First-principles data

rev-vdW-DF2 run on Fe_Pt defect in a free-standing 1T-PtS2 monolayer finished: equilibrium charge state at midgap = 0.00 e
dielectric-dependent range-separated hybrid r2SCAN run on adjacent chlorine substituents on two sulfur sites of the same plane in free-standing monolayer 2H-MoS2 (remark: a charge is only barely stable) finished: equilibrium charge state at midgap = 1 e, most positive stable charge state = 2 e, lowest thermodynamically stable charge state = -1 e
dielectric-dependent range-separated hybrid r2SCAN run on interstitial Zr inside the layer in free-standing monolayer ZrNCl (β) (remark: a further charge may be stable; a charge is only barely stable) finished: equilibrium charge state at midgap = 2 e, most positive stable charge state = 2 e, lowest thermodynamically stable charge state = 0.00 e
rev-vdW-DF2 run on Ag on Mo's site in free-standing monolayer 2H-MoSe2 finished: equilibrium charge state at midgap = 0.00 e
r2SCAN+rVV10 run on magnesium atom replacing selenium in a free-standing 2H-WSe2 monolayer finished: equilibrium charge state at midgap = 0.00 e
rev-vdW-DF2 run on interstitial W inside the layer in free-standing monolayer WSi2N4 finished: equilibrium charge state at midgap = 0.00 e
r2SCAN+rVV10 run on Pt-for-P substitution in suspended monolayer black phosphorus finished: equilibrium charge state at midgap = 0.00 e
rev-vdW-DF2 run on F-on-S substitutional defect in suspended monolayer 2H-WS2 subjected to 4% equibiaxial tension finished: equilibrium charge state at midgap = 0.00 e
rev-vdW-DF2 run on OH on S's site in free-standing monolayer WSSe (Janus 2H) finished: equilibrium charge state at midgap = 1 e
rev-vdW-DF2 run on Pt_S defect in a free-standing 1T-SnS2 monolayer (remark: a further charge may be stable) finished: equilibrium charge state at midgap = 0.00 e
rev-vdW-DF2 run on boron interstitial embedded in the layer of an unsupported 1T-PtSe2 monolayer finished: equilibrium charge state at midgap = 0.00 e
r2SCAN+rVV10 run on monolayer puckered SnSe (free-standing) containing Si_Sn finished: equilibrium charge state at midgap = 0.00 e